1. NiCo₄Y (P6/mmm, No. 191): DFT-PBE anisotropy field μ0H_A (PBE) 8.4 T, hardness parameter κ calculated with PBE 2.22, upper bound on the energy product (PBE) 144 kJ/m³, magnetization μ_0M (PBE) 0.85 T
2. PtNiFe₂ (P4/mmm, No. 123): DFT-PBE anisotropy field μ0H_A (PBE) 13.2 T, hardness parameter κ calculated with PBE 2.10, upper bound on the energy product (PBE) 451 kJ/m³, magnetization μ_0M (PBE) 1.51 T